DFT results

compound; symmetry; functional; remark; magnetic moment per atom [μB per atom]
KMnCl4; Aea2; r²SCAN+U; the magnetic order is undecided; 0.67
ZrIr; P6_3/mmc; DFT-PBE; -; 0.00
Rb2CrTiCl6; C2; r²SCAN+U+rVV10; -; 0.00
NbF3; Pm-3m; DFT-PBE; -; 0.00
CsPbBiF6; P3m1; DFT (r2SCAN); -; 0.00
LaAuSn; F-43m; DFT (r2SCAN); -; 0.00
LiCu2O2; Pnma; DFT (r2SCAN); -; 0.00
Fe2(PO4)F3; P2_1; DFT-PBE; -; 0.00
La5Ni2Sn; I4/mcm; DFT-PBEsol; -; 0.00
Eu7O7Br4; R3m; DFT-PBE; -; 1.78
LiNbO3-type LiUO3; -; DFT (r2SCAN); -; 0.00
Lu6Co22P; Fm-3m; DFT (r2SCAN); -; 1.13
LiNiF4; I41md; r²SCAN+U; -; 0.17
NaFeBO3; P6_3/m; r²SCAN+U; -; 0.00
NaNbV2O8; Pnma; r²SCAN+rVV10; -; 0.00
LiMn2F6; P2_1/c; DFT-PBE; -; 1.00